formula, space group, system, theory, relative energy vs. the Pm ordering with 42% heteroatomic pairs [meV/atom]
Mg3Zn5O8, Pm, Pm order with 46% unlike pairs, SevenNet-l3i5 (machine-learned potential), -0.812